{"formula": "trigonal lithium iron aluminum hydride (LiFeAlH6)", "sg": "P31c, trigonal", "case": "(2-1-16)-oriented surface, nonmagnetic calculation", "xc": "r²SCAN", "surface energy [J/m²]": 0.77}
{"formula": "(011)-oriented monoclinic K2AgMg4Ga4NOF24 surface", "sg": "Pm, monoclinic", "xc": "r²SCAN", "remark": "may be polar", "surface energy [J/m²]": 0.60}
{"formula": "InSn3Sb", "sg": "R-3m", "case": "(10-11) surface", "xc": "r2SCAN+rVV10", "surface energy [J/m²]": 0.69}
{"formula": "(001)-oriented fcc elemental tantalum surface", "xc": "r²SCAN", "surface energy [J/m²]": 2.56, "experiment": "Ta (bcc, Im-3m): mean surface energy = 2.8 J/m²"}
{"formula": "LiCuFe3Se4", "sg": "P-43m", "case": "(221) surface", "xc": "r²SCAN", "surface energy [J/m²]": 0.43}
{"formula": "tetragonal chromium germanide (CrGe2)", "sg": "I4/mcm, tetragonal", "case": "(001)-oriented surface", "xc": "r²SCAN", "surface energy [J/m²]": 0.87}
{"formula": "(0001)-oriented hexagonal Zr-Nb-Fe compound Zr2Nb6Fe11 surface", "sg": "P-6m2, hexagonal", "xc": "r²SCAN", "surface energy [J/m²]": 2.45}
{"formula": "CdSnSb2", "sg": "P-4m2", "case": "(001) surface", "xc": "r2SCAN+rVV10", "surface energy [J/m²]": 0.44}
{"formula": "(211)-oriented cubic Hf-Fe-Ni compound HfFeNi4 surface", "sg": "F-43m, cubic", "xc": "r²SCAN", "surface energy [J/m²]": 2.39}
{"formula": "BaCdAs2", "sg": "Imm2", "case": "(051) surface", "xc": "r²SCAN", "surface energy [J/m²]": 0.52}
{"formula": "orthorhombic bismuth titanium osmium oxide (BiTiOsO6)", "sg": "Pna21, orthorhombic", "case": "(210)-oriented surface", "xc": "r²SCAN", "surface energy [J/m²]": 0.99}
{"formula": "hcp Fe", "sg": "P63/mmc", "case": "(10-11) surface", "xc": "r²SCAN", "remark": "perhaps lowered by a distortion", "surface energy [J/m²]": 1.56, "experiment": "Fe (phase not stated): mean surface energy = 2.08 J/m² (at melting point)"}
{"formula": "cubic titanium iron iridium silicide (TiFeIrSi)", "sg": "F-43m, cubic", "case": "(331)-oriented surface", "xc": "r²SCAN", "surface energy [J/m²]": 2.09}
{"formula": "monoclinic barium iron ruthenium germanide (Ba2Fe3RuGe4)", "sg": "C2, monoclinic", "case": "(11-1)-oriented surface", "xc": "r²SCAN", "surface energy [J/m²]": 0.79}
{"formula": "(201)-oriented monoclinic Zr-Nb-Cr-Mn compound ZrNb3Cr2Mn6 surface", "sg": "Cm, monoclinic", "xc": "r²SCAN", "surface energy [J/m²]": 2.40}
{"formula": "(11-1)-oriented monoclinic MgB12H9 surface", "sg": "C2/m, monoclinic", "xc": "r²SCAN", "surface energy [J/m²]": 0.67}
{"formula": "orthorhombic chromium ruthenium phosphide (CrRuP)", "sg": "Pnma, orthorhombic", "case": "(102)-oriented surface", "xc": "r²SCAN", "remark": "may be polar", "surface energy [J/m²]": 2.11}
{"formula": "Fe2As", "sg": "Amm2", "case": "(111) surface", "xc": "r²SCAN", "surface energy [J/m²]": 0.63}
{"formula": "Mo3B", "sg": "Cmcm", "case": "(131) surface", "xc": "r²SCAN", "surface energy [J/m²]": 3.02}
{"formula": "MoCr2Mn2", "sg": "I4/mmm", "case": "(102) surface", "xc": "r2SCAN+rVV10", "surface energy [J/m²]": 2.60}
{"formula": "hexagonal barium technetium oxide (BaTcO3)", "sg": "P63/mmc, hexagonal", "case": "(10-10)-oriented surface", "xc": "r²SCAN", "surface energy [J/m²]": 1.03}
{"formula": "cubic cobalt disulphide (CoS2)", "sg": "Pa-3, cubic", "case": "(110)-oriented surface", "xc": "r²SCAN", "surface energy [J/m²]": 0.93}
{"formula": "orthorhombic manganese cobalt germanide (Mn11CoGe4)", "sg": "Pmm2, orthorhombic", "case": "(021)-oriented surface", "xc": "r²SCAN", "surface energy [J/m²]": 1.35}
{"formula": "(113)-oriented tetragonal Ti-Mo-Co-Al compound Ti2MoCo4Al surface", "sg": "P4/mmm, tetragonal", "xc": "r²SCAN", "surface energy [J/m²]": 2.65}
{"formula": "orthorhombic iron aluminum boride (Fe2AlB2)", "sg": "Pbam, orthorhombic", "case": "(110)-oriented surface", "xc": "r²SCAN", "surface energy [J/m²]": 2.40}
{"formula": "tetragonal palladium(II) disulfate (PdS2O7)", "sg": "P-4n2, tetragonal", "case": "(221)-oriented surface", "xc": "r2SCAN+rVV10", "surface energy [J/m²]": 0.39}
{"formula": "(10-11)-oriented rhombohedral Mn-Fe-Co compound Mn2Fe2Co surface", "sg": "R-3m, rhombohedral", "xc": "r²SCAN", "surface energy [J/m²]": 2.08}
{"formula": "(331)-oriented cubic Nb-Mn-Fe-Al compound NbMnFeAl surface", "sg": "F-43m, cubic", "xc": "r²SCAN", "surface energy [J/m²]": 2.19}
{"formula": "(0001)-oriented hexagonal TiTa2W2B4C3 surface", "sg": "P-6m2, hexagonal", "xc": "r²SCAN", "surface energy [J/m²]": 4.31}
{"formula": "hexagonal arsenic(V) fluoride (AsF5)", "sg": "P63/mmc, hexagonal", "case": "(11-21)-oriented surface", "xc": "r2SCAN+rVV10", "surface energy [J/m²]": 0.12}
{"formula": "(001)-oriented tetragonal Ni-Pt compound Ni5Pt7 surface", "sg": "P4/mmm, tetragonal", "xc": "r²SCAN", "surface energy [J/m²]": 2.08}
{"formula": "(10-11)-oriented hexagonal Ti-Mo-Fe compound Ti2MoFe6 surface", "sg": "P-62m, hexagonal", "xc": "r²SCAN", "surface energy [J/m²]": 2.65}